Calculated properties

| Compound | Case | Theory | Remark | Kinetic isotope effect on the reverse rate constant, k$_{H}$/k$_{D}$, at 125 °C | Kinetic isotope effect on the reverse rate constant, k$_{H}$/k$_{D}$, at 400 °C |
|---|---|---|---|---|---|
| a Ge dangling bond (backed by three Ge) near the interface of HfO2 on Ge(001) | 0.7 Å into the Ge from interface 2, the lower (001) face of Ge against HfO2, total charge 0, reaction: Ge-H + HF → Ge-F + H2 | r2SCAN + harmonic transition-state theory | one path at one site in one model; an end point may not be fully relaxed; more than one step, with one saddle converged; HSE06 and r2SCAN have different tops; only H's modes are counted; no tunnelling; not checked against measurements | 1.8 | 1.8 |
| N vacancy near the interface of pseudomorphic Al$_{0.25}$Ga$_{0.75}$N on GaN(0001) | 3.5 Å into the Al0.25Ga0.75N from interface 1, the Ga face, (0001), of GaN against Al0.25Ga0.75N, total charge +1, reaction: the N vacancy + H2 → 2 H on its cations | r2SCAN + harmonic transition-state theory | one path at one site in one model; the H2 is bound to the site; only H's modes are counted; no tunnelling; not checked against measurements | 1.7 | 1.5 |
| trivalent Si center back-bonded to two Si atoms and one O atom near the Si(001)/Al$_{2}$O$_{3}$ interface | 0.6 Å into the Si from interface 2, the lower (001) face of Si against Al2O3, total charge 0, reaction: Si• + HF → Si-F + H | r2SCAN + harmonic transition-state theory | one path at one site in one model; the released atom ends up bonded, not free; an end point may not be fully relaxed; more than one step, with one saddle converged; only H's modes are counted; no tunnelling; not checked against measurements | 2.5 | 1.8 |